Calculated properties

| compound | symmetry | case | method | remark | result |
|---|---|---|---|---|---|
| hexagonal Pd2Ge3 | P6_3/mmc, hexagonal | - | PBEsol | doubtful | cell length c 12.48 Å |
| orthorhombic Li2FeAlO4 | Pmn2_1, orthorhombic | - | rSCAN | - | formation enthalpy -2.45 eV/atom |
| tetragonal Zr2FeGaC | P4/mmm, tetragonal | - | HISS | not the ground state | net spin moment 0.56 Bohr magnetons per atom |
| orthorhombic InGa4P2Bi3 | Imm2, orthorhombic | - | r²SCAN | - | ρ_calc 6.483 g/cc; average distance from each atom to its closest neighbor 2.534 Å; a 4.250 Å; b-axis length 21.79 Å; cell length c 5.990 Å; average of the 4 shortest interatomic distances from the Bi site 2.766 Å |
| VWCN | P3m1 | +1.6% uniaxial strain along [1-100] | LDA | - | D(E) averaged from about 0.2 eV below to about 0.2 eV above EF 0.546 states/eV per atom |
| monoclinic La6GeTe3S2 | C2/m, monoclinic | uniaxially strained by +1.2% along [010] | HSE06 | - | D(E) averaged from about 0.4 eV below to about 0.4 eV above EF 0.370 states/eV per atom; strain-induced change in total energy 1.054 meV atom⁻¹; uniaxial stress (+ tensile, − compressive) 0.879 GPa |
| orthorhombic C4H6I2N2Zn | Cmcm, orthorhombic | at 1 gigapascals | sX-LDA | - | calculated minimum vertical band gap 4.606 eV |
| orthorhombic Sn2CdO3 | Pmn2_1, orthorhombic | with the lattice vectors of Sn2MgO3 | HSE06+D3(BJ) | - | calculated bandgap energy 1.14 eV |
| monoclinic CsBrCl6 | C2/m, monoclinic | - | PBEsol | - | cell volume per atom 32.6 Å^3/atom |
| tetragonal YCr2Ge2 | I4/mmm, tetragonal | - | PBEsol+DMFT | - | largest persistent d-electron local moment in the paramagnet 3.405 μ_B; instantaneous d-shell moment (maximum over sites) 3.686 μ_B |
| orthorhombic MnFeSn | Pnma, orthorhombic | (001) plane strained biaxially by -1.2% | PBEsol | - | longest Mn bond length in the first coordination shell 2.734 Å; ε⊥ (normal to the (001) plane) 0.777 % |
| cubic CmS2 | Fm-3m, cubic | - | LDA | - | net spin moment 2.00 Bohr magnetons per atom |
| monoclinic Sb4S2Se3Te | Pm, monoclinic | with the lattice vectors of In4S2Se3Te | rev-vdW-DF2 | - | threshold energy for strong absorption (10 per micrometer) 1.090 eV; R at 589 nm 62.97 %; index of refraction at 589 nm 5.779; k at 589 nm 4.059; index of refraction at 193 nm 1.047; k at 193 nm 1.489 |
| triclinic C4H6O2S2 | P-1, triclinic | - | HSE06+D3(BJ) | - | calculated minimum vertical band gap 3.833 eV |
| cubic V3CuN | Pm-3m, cubic | with the lattice vectors of Co3CuN | r²SCAN | - | calculated bandgap energy 0.00 eV |
| trigonal Cd3Mg2Cu2As4 | P-3m1, trigonal | - | SevenNet-l3i5 (machine-learned potential) | without LO-TO splitting | top zone-centre optical mode 276 cm⁻¹ |